compound, space group, case, theory, remark, result
"Cd–Hf pair (neutral atoms, isolated)", -, "spin treatment: unrestricted, state: lowest found", scalar-relativistic Hartree-Fock, unlike r2SCAN's, difference between the numbers of majority- and minority-spin electrons at 0.7 Å 6; difference between the numbers of majority- and minority-spin electrons at 2.2 Å 4; difference between the numbers of majority- and minority-spin electrons at 2.4 Å 4
the gas-phase protolysis HfF4 + HCOOH → Hf(HCOO)F3 + HF, -, -, ωB97M-V//ωB97X-D3(BJ), this method missed its lab check on transition metals' reaction enthalpies, molar reaction enthalpy Δ_rH at T = 298 K 9.1 kJ/mol; reaction free energy ΔG at 100 °C and 1 bar 13.3 kJ/mol; reaction free energy ΔG at 200 °C and 1 bar 14.7 kJ/mol; reaction free energy ΔG at 300 °C and 1 bar 16.0 kJ/mol; reaction free energy ΔG at 400 °C and 1 bar 17.3 kJ/mol
quartz (silica), P3₂21, "vacancy–vacancy defect pair (V_O–V_O), charge +1, spin 1/2, about C1 symmetry, nucleus: O with 2 Si at 1.61 to 1.64 Å, 1.64 Å from the atom with the most spin, the higher in isotropic coupling's size of 2 such", DD-PBE0 on HSE06 geometries, this charge is never the stable one, a_iso(¹⁷O) -55.2 MHz; uniaxial hyperfine constant b of the oxygen-17 nucleus (A∥ = a + 2b) -7.31 MHz; C_Q(¹⁷O) -5.43 MHz; spin density integrated over the atom's Voronoi cell 0.052 electrons
elementary step CHCHCCHO* + * → CHCHCCO* + H* on Ru(101̄5), -, -, RPBE//rev-vdW-DF2, -, forward activation barrier from the adsorbed reactant 0.91 eV
gas-phase ion-pair formation e⁻ + GeMeCl3 → GeMeCl2⁺ + Cl⁻ + e⁻, -, -, ωB97M-V//ωB97X-D3(BJ), not checked against measurements, 0 K thermochemical limit for the reaction 8.08 eV
"SiI4 adsorbed on hydroxylated anatase TiO2(001), with 4.7 terminal OH per nm²", -, "coverage 0.78 per nm², intact", ωB97M-V//r2SCAN+rVV10, not checked against measurements; the real surface's reconstruction is left out, binding energy to the surface (negative if bound) -0.74 eV
amorphous oxide with a metal composition of In:Ga:Zn = 1:1:4, -, "O atom (bonded to 1 In and 2 Zn; 3.91 Å from the defect) at interstitial H (charge -1; as a hydroxyl; nearest metals Zn at 2.3 Å, In at 2.6 Å, Ga at 2.7 Å, In at 2.8 Å and Ga at 2.8 Å)", r2SCAN, "such values missed their lab check; a learned potential made the glass; it may ionize in a larger cell; metals trap two of the electrons, and in HSE06 such forms are almost never as stable as charge +1", ¹⁷O C_Q 4.92 MHz; EFG tensor asymmetry 0.28
amorphous Ga-Zn oxide (Ga:Zn = 1:2), -, "O vacancy holding one H (charge 0; as H on metal; the missing O was bonded to 2 Ga and 1 Zn; nearest metals Zn at 1.9 Å, Ga at 2.0 Å, Ga at 2.0 Å, Zn at 2.5 Å and Ga at 3.3 Å)", r2SCAN, not checked against measurements; a learned potential made the glass; it may ionize in a larger cell; this form is never the stable one in HSE06, "standard deviation of the full EPR spectrum due to In, Ga and H hyperfine splittings 95.2 mT; overall ESR hyperfine broadening from In, Ga and H nuclei (standard deviation σ, single dominant nucleus excluded) 16.9 mT; effective fraction of the ~160-atom cell over which the spin is delocalised (participation ratio) 0.041"
ZnInGaO4, R3m, Be on In's site, HSE06, a charge may not be stable; the carriers may be the host's own; the host's gap may be too narrow; not checked against measurements, (3+/2+) charge transition level above the VBM 0.58 eV; (3+/2+) charge transition level below the CBM 2.45 eV
amorphous oxide with a metal composition of In:Ga:Zn = 3:1:2, -, "O atom (bonded to 2 In and 1 Zn at 1.93 to 2.14 Å), pristine structure from quench run 3", LAK on r2SCAN geometries, such values missed their lab check; a learned potential made the glass, ¹⁷O C_Q 2.50 MHz
"I abstraction from SiI₃N(C(CH₃)(NCH₃))(CH₃)* by the Si-terminated RhSi(011) surface (MnP-type, b < a < c) to give SiI₂N(C(CH₃)(NCH₃))(CH₃)* and I*", -, -, harmonic transition-state theory on optB88-vdW//rev-vdW-DF2, "the same calculation in rev-vdW-DF2 missed its lab check on barriers; a lower, chelated state may have been missed", "log10(k_1/s⁻¹), forward step, T = 200 °C 12.4; log10(k_1/s⁻¹), forward step, T = 300 °C 12.4; log10(k_1/s⁻¹), forward step, T = 400 °C 12.4"
a-SiO₂ with OH:Si = 1:6 (Si₃₆O₇₅H₆ cell), -, "reaction Si-O + HCl → Si-Cl + H-O of one molecule with one Si-O bond, single typical site: bond length 1.59 Å, Si under attack with 4 O neighbors, departing O with 2 Si neighbors and a bond angle of 172°", PBE0-D3(BJ) on r2SCAN+rVV10 geometries, the glass is a bond-switching model, calculated band gap at Γ of the host cell before the molecule is added 8.26 eV; calculated HOMO–LUMO gap of the reactant-complex cell at Γ 7.60 eV
Cl on O's site in amorphous In-Ga-Zn oxide (In:Ga:Zn = 5:1:3), -, "at an O site originally bonded to Ga at 1.88 Å, In at 2.16 Å, In at 2.18 Å, In at 2.23 Å, Fermi level at the conduction band minimum, against ½Cl2 and ½O2", HISS, a learned potential made the glass; not checked against measurements; one site in one model, defect formation energy E^f[X^q] for q = +1 3.21 eV; defect formation energy E^f[X^q] for q = -1 4.32 eV
"Si(100)-(2×1), with one H on each dimer atom", -, "reaction Si-H* + SiH4 → Si-SiH3* + H2 (ligand exchange on a hydrogen-ended surface), 1.18 nm² cell", transition-state theory on rev-vdW-DF2//r2SCAN+rVV10, not checked against measurements, base-10 logarithm of the forward reaction rate constant (s⁻¹) from the adsorbed complex at 300 °C -8.7; base-10 logarithm of the forward reaction rate constant (s⁻¹) from the adsorbed complex at 400 °C -5.7
beta-silicon carbide, -, "I atom occupying a C lattice site (I_C), μ_i = μ_i(pure element) for every species", r2SCAN with HSE06 band edges, not converged with the cell's size; an unsure finite-size correction; not checked against measurements, defect formation energy E^f for a mid-gap Fermi level 7.76 eV; thermodynamically stable charge state at E_F = E_VBM + E_g/2 3 e
aqueous cleavage of the Si-Si bond of Si(BH3⁻)(SiH3)(OH)-SiH3 (a cluster model of silicon with boron) by OH⁻, -, "3 extra explicit H2O, [etchant] = 1 M, associative pathway", ωB97M-V/SMD//B3LYP-D4, this method missed its lab check; continuum solvation is poor at so high a charge, "ΔG_RC relative to isolated reactants (T = 25 °C) 11.0 kJ/mol; ΔG_TS1 relative to the sum of the isolated reactants (Si–O bond making, T = 25 °C) 73.6 kJ/mol; ΔG for forming the first intermediate, an adduct, from the separate reactants at 25 °C 62.3 kJ/mol; Gibbs free energy change at 25 °C from the separated reactants to the second intermediate, with the bond broken and a new group bonded to the central atom 10.9 kJ/mol; G(TS3, H transfer) − G(isolated reactants) at 25 °C 19.6 kJ/mol; ΔG(separated reactants → product complex) at 25 °C -76.8 kJ/mol"